First-principles data

bare (001) surface of monoclinic HfO₂, O atom (bonded to N, and to 2 Hf of the surface) of intact adsorbed N2O, coverage 0.95 × 10¹⁴ cm⁻²
functional: r²SCAN+rVV10
remark: the surface is metastable, as it has a lower form
O-N bond distance: 1.38 Å
minimum O–Hf bond distance to the substrate: 2.19 Å
d_max(O–Hf) to the surface: 2.26 Å
perpendicular height above the outermost heavy atom of the adsorbate-free substrate: 0.4 Å